Calculated properties

crystal & system & functional & remark & Arrhenius activation energy for molecular desorption (250 °C) [eV] & log10(ν_des / s⁻¹) for desorption of the intact molecule at 250 °C & decadic logarithm of the molecular desorption rate constant in s⁻¹ at 150 °C & decadic logarithm of the molecular desorption rate constant in s⁻¹ at 250 °C & decadic logarithm of the molecular desorption rate constant in s⁻¹ at 350 °C & decadic logarithm of the molecular desorption rate constant in s⁻¹ at 450 °C \\
\hline
OH-covered Cu2O(100) (5.6 bridging OH per nm²), a model for native Cu oxide & butanal adsorbed, 1.43 nm² cell & transition-state theory on r²SCAN+rVV10 & not checked against measurements & 0.63 & 16.8 & 9.2 & 10.7 & 11.6 & 12.3 \\
amorphous HfO2 with 6.7 OH per 100 Å² of surface & RuO4 adsorbed, 1.19 nm² cell & transition-state theory on r²SCAN+rVV10 & not checked against measurements; a structure isn't fully relaxed; one patch of a glass that a learned potential made & 0.80 & 15.8 & 6.2 & 8.1 & 9.3 & 10.2 \\